Simulation summary

Within DD-r2SCAN, Sc replacing Si in 3C-silicon carbide (spin state with total moment 1 μB for defect charge 0 and 0 μB for defect charge -1) (remark: such values missed their lab check) is found to have an E_rel (q = 0, from the q = -1 geometry) of 0.44 eV, a Huang–Rhys factor S for relaxation in charge state 0 from the geometry of charge state -1 of 8.1, a ħω_eff, charge state q = 0, along the 0/-1 configuration coordinate of 48 meV, an E_rel (q = -1, from the q = 0 geometry) of 0.52 eV, a Huang–Rhys factor S for relaxation in charge state -1 from the geometry of charge state 0 of 9.3 and a ħω_eff, charge state q = -1, along the 0/-1 configuration coordinate of 51 meV.

Within DFT (r2SCAN), an O atom (bonded to 3 In; to 4 In without the defect; 3.25 Å from the defect) at interstitial H (charge +1; as a hydroxyl; nearest metals In at 2.7 Å, In at 2.7 Å, In at 2.8 Å, Ga at 3.1 Å and In at 3.5 Å) in amorphous In-Ga oxide (In:Ga = 3:1) (remark: not checked against measurements; a learned potential made the glass; without the cell's charged background, about 0.2 eV higher per unit of positive charge; with the core hole its sign may differ) is found to have an initial-state O 1s core-level binding energy shift relative to the O average in the defect-free film of -0.10 eV and an O 1s binding energy shift in the initial-state approximation, relative to the same atom without the defect of 0.24 eV.

Pt replacing Ga in 3C-gallium phosphide (charge +1, spin 1, about Cs symmetry, nucleus: P with 1 Pt at 2.32 Å and 3 Ga at 2.37 to 2.41 Å, 2.32 Å from the atom with the most spin, mean of 2 alike) was studied in PBEsol on HSE06 geometries (remark: the ground state is unsure; the isotropic part lacks core polarization; in a test radical the isotropic part was over 25% off the all-electron value), where its A_iso(³¹P) equals 50.9 MHz and its anisotropic part of the ³¹P hyperfine tensor, (A∥ − a_iso)/2 equals 24.0 MHz.

Within HSE06 (partly with r2SCAN force constants) + T-matrix and Boltzmann transport, Mg replacing Sn in rutile tin dioxide (spin-1/2 defect with q = -1, phonon-electron scattering omitted, mean over crystal directions) (remark: the same calculation in r2SCAN missed its lab check on dopants that give free carriers; the defect's scattering is probably a little low; leaves out scattering by the defect's spin or reorientation; the change in the bonds probably reaches beyond the atoms calculated) is found to have a lattice thermal conductivity (LTC) with 1 × 10^17 defects/cm^3 at room temperature of 47.7 W/m-K, a 300 K lattice thermal conductivity at a defect density of 1E18 cm-3 of 47.5 W/m-K, a lattice thermal conductivity (LTC) with 1 × 10^19 defects/cm^3 at room temperature of 45.3 W/m-K, a 300 K lattice thermal conductivity at a defect density of 1E20 cm-3 of 33.3 W/m-K and a κ_lat(300 K) at a defect concentration of 1×10²¹ cm⁻³ of 13.9 W/m-K.

Within r2SCAN+rVV10, the reaction Si-O + H2 → Si-H + H-O of one molecule with one Si-O bond in ordinary-density a-SiO₂ constructed with a bond-switching algorithm (at the transition state, at one 1.64 Å Si–O bond picked for a low product, with the attacked Si bonded to 4 O, and the leaving O to 2 Si at 143° to the bond) (remark: the glass is a bond-switching model) is found to have a net atomic charge on the attacked Si (Bader) of 3.19 e, a net atomic charge of the leaving O from Bader analysis of -1.52 e, a Bader charge of the molecule's attacking hydrogen of -0.55 e and a net Bader charge on the transferring H of 0.51 e.

Within TASK, C on Si's site near the interface of nitrided SiO2 on the polar faces of 4H-SiC (0.7 Å into the 4H-SiC from interface 1, the Si face, (0001), of 4H-SiC against nitrided SiO2) (remark: one site in one model; the same calculation in HSE06 missed its lab check) is found to have an E(+1/0) − EV in terms of the 4H-SiC valence band edge of 0.04 eV and an E(0/-2) − EV in terms of the 4H-SiC valence band edge of 2.54 eV.

an added argon atom in amorphous WN (zero-point energy omitted, average of the model structures) was studied in DFT (r2SCAN) (remark: not checked against measurements; a most stable site has a host atom moved to another place, and a lower one may have been missed; leaves out a cell with no converged saddle; for H in metallic glasses such barriers are mostly above the measured ones; a learned potential made the glass), where its diffusion activation energy equals 4.87 eV.

Within ωB97X-D3(BJ), gaseous RuH(OH)Cl2(CO)2 is found to have a dipole moment of 3.80 D.

Within binary-encounter-Bethe (BEB) theory on Hartree-Fock orbitals with an ωB97M-V threshold, gaseous PO2Br (name: bromodioxophosphorus) (remark: this method missed its lab check) is found to have a maximum total ionisation cross section by electron impact of 8.05 Å².

Within r2SCAN+rVV10 on rescaled rev-vdW-DF2 geometries, one Nb atom filling a monovacancy 3.7 Å beneath the Cu(110) surface (remark: the same calculation in rev-vdW-DF2 missed its lab check on pure metals) is found to have a substitutional energy of Nb at the Cu site (μ_Nb and μ_Cu from the pure solids) of 1.32 eV.

Within DFT (r2SCAN), Rh_i in amorphous Na₂Si₂O₅ (Fermi energy at midgap) (remark: not checked against measurements; a learned potential made the glass) is found to have an energetically favored charge state of 1 e.

Within DFT (r2SCAN), Hf_i in amorphous Ru₈₀P₂₀ (initial guess: largest voids, structure relaxed, mean across sites) (remark: a learned potential made the glass) is found to have an atoms-in-molecules (AIM) charge on Hf at the saddle of the easiest diffusion jump of 1.70 e, a volume assigned to hafnium by Bader partitioning at the transition state of the lowest-activation-energy hop of 12.5 Å3, a magnetic moment on Hf at the transition state for the lowest-energy-barrier hop of 0 Bohr magnetons and a dNN(Hf) at the saddle point of the lowest-barrier hop of 2.56 angstrom.

near-interface indium vacancy in a-HfO₂/a-In₂O₃ (a-In₂O₃ side of interface 1, d = 3.0 Å) was studied in DFT (r2SCAN) (remark: one site in one model; the glass itself may hold the carrier; includes a wider rearrangement of the stack; the same calculation in HSE06 missed its lab check), where its Et − Ev (+3/+1), a-In₂O₃ equals 0.12 eV and its Et − Ev (+1/-1), a-In₂O₃ equals 0.72 eV.

The recoil ejection of H from the surface of α-Al₂O₃(0001) hydroxylated to 15.3 bridging OH per nm² (outermost H coordinated to 1 O of the surface, kicked straight out along the normal, lateral cell area 1.37 nm², 0 K) was studied in r2SCAN molecular dynamics (remark: not checked against measurements), where its residual outward Ek of escaped H (est., E_recoil = 5.321 eV) equals 0.13 eV and its residual outward Ek of escaped H (est., E_recoil = 7.32 eV) equals 2.21 eV.

gaseous WCl5(OSiMe3) (name: pentachloro(trimethylsiloxo)tungsten) was studied in ωB97M-V//ωB97X-D3(BJ), where its W 5d contribution to the orbital occupied by the extra electron at the optimized anion geometry equals 63 %, its Cl 3p contribution to the orbital occupied by the extra electron at the optimized anion geometry equals 33 % and its RMS orbital radius of the additional electron in the relaxed negative ion equals 1.8 angstrom.

Within r2SCAN+rVV10, the removal of one surface atom as GaF3(g) on initially clean GaAs(110) after adsorption of 4.4 F atoms per nm² (simulation cell with a 1.35 nm² cross-section parallel to the surface) (remark: not checked against measurements; a rebuilt layer, which a real surface needn't reach; an upper bound) is found to have a lowest removal energy found among the sites, with any ligands supplied by the surface of 3.61 eV.

Within harmonic transition-state theory on rev-vdW-DF2, the dissociation of adsorbed Ir(CH₂CHCH₂)₃ into adsorbed Ir(CH₂CHCH₂)₂(CH₂CCH₂) and H on NH-precovered Ir(111) (3.7 NH per nm²) (1.61 nm² of surface per periodic cell) (remark: this method missed its lab check on clean surfaces' barriers; counts from the reactant's rearranged layer; the top may be too high, as its layer is in a higher form than the reactant's; the search may have missed a lower arrangement of the layer; the barrier may be too low, as DFT didn't follow the whole path; any barrier to entering the layer is left out; may be too fast, as any rise to the separated fragments isn't counted) is found to have a decadic logarithm of the reactive sticking coefficient at 300 °C in the absence of blocking by the layer of -1.5.

Within transition-state theory with Eckart tunneling on PBE0-D3(BJ)//ωB97X-D3(BJ), the gas-phase protolysis MoOCl3 + N2H4 → MoO(NH2NH)Cl2 + HCl (remark: the same calculation in ωB97M-V missed its lab check on rates; overstated, as the saddle lies below the reactants) is found to have a base-10 logarithm of the limiting high-pressure rate constant k∞ in cm³ molecule⁻¹ s⁻¹ at 100 °C of -10.7, a base-10 logarithm of the limiting high-pressure rate constant k∞ in cm³ molecule⁻¹ s⁻¹ at 200 °C of -11.7, a base-10 logarithm of the limiting high-pressure rate constant k∞ in cm³ molecule⁻¹ s⁻¹ at 300 °C of -12.3 and a base-10 logarithm of the limiting high-pressure rate constant k∞ in cm³ molecule⁻¹ s⁻¹ at 400 °C of -12.7.

Within r2SCAN+rVV10, the etch step CH3Cl(g) → CH3 (on 3 Ta) + Cl (on 3 Ta) (CH3Cl breaking its C-Cl bond) on bare θ-TaN(0001), ending in Ta (0.89 nm² cell) (remark: not checked against measurements; its electronic state is in doubt; the surface is metastable, as it has a lower form) is found to have an Ea from the adsorbed state of 0.03 eV and a transition-state energy relative to the separated reactants of -1.10 eV.

A Ga atom (bonded to 4 O; 3.20 Å from the defect) at interstitial H (charge -1; as H on metal; nearest metals In at 1.9 Å, In at 1.9 Å, Ga at 3.2 Å, Ga at 3.3 Å and Ga at 3.3 Å) in amorphous In-Ga-Zn-O (In:Ga:Zn = 3:1:1) was studied in HSE06 on r2SCAN geometries (remark: such values missed their lab check; a learned potential made the glass; usually not the lowest form at this charge), where its quadrupole interaction constant C_Q of the ⁷¹Ga nucleus equals -19.5 MHz.

Within TASK, an O vacancy with added N near the interface of amorphous Al2O3 on amorphous InGa3Zn2O8 (5.2 Å into the amorphous Al2O3 from interface 1) (remark: one site in one model; a metastable level in HSE06; includes a wider rearrangement of the stack; the same calculation in HSE06 missed its lab check) is found to have an Et − Ev (+3/+2), a-InGa₃Zn₂O₈ of 0.98 eV and an Et − Ev (+2/+1), a-InGa₃Zn₂O₈ of 0.68 eV.

A top Hf atom (originally bonded to 6 F) carrying 2 C2H5 (the surface has 2 F fewer) on amorphous form of HfOF₂ (simulation cell with a 1.39 nm² cross-section parallel to the surface) was studied in r2SCAN+rVV10 (remark: one site of one small amorphous model), where its Hf Bader charge equals 2.59 e, its overall QTAIM (Bader) charge of the ligands equals -0.97 e, its outward shift of the Hf atom equals -0.15 angstrom, its shortest hafnium–surface bond length equals 2.04 angstrom and its remaining surface coordination of the Hf atom, ligands excluded equals 4.

Au replacing Ti in tetragonal strontium titanate in I4/mcm (charge -2, spin 1/2, about C1 symmetry, nucleus: Sr with 11 O at 2.55 to 2.91 Å, 3.4 Å from the atom with the most spin) was studied in hybrid DFT (HSE06) (remark: this charge is never the stable one; some of the distortion may be the host's own; the isotropic part lacks core polarization), where its isotropic hyperfine interaction constant A_iso for ⁸⁷Sr equals 0.65 MHz and its ⁸⁷Sr anisotropic hyperfine coupling b (A∥ = a + 2b) equals -0.02 MHz.

Within r2SCAN ΔSCF on r2SCAN+rVV10 geometries, a Ru atom (bonded to 9 C, and to Al of the surface) of intact adsorbed Ru(EtCp)2 on bare AlN(10-10) (coverage 0.59 per nm²) (remark: its lab check passed, but had no case like this; partly dissociated, with a bond stretched by over 18%; its calibration, in a metal, may not carry over; less sure for a transition metal in a compound) is found to have a Ru 3d5/2 binding energy (referenced to the vacuum level of the adsorbate-free surface, calibrated to one measured line) of 285.03 eV.